Simulation summary

At the LDA level, MgSr5N2Sb2 (I4/mmm, no. 139) (remark: doubtful: the cell and its end members may not have kept one structure) shows a mixing energy relative to Sr3NSb and Mg3NSb in the Pm-3m structure of 3.445 meV atom⁻¹.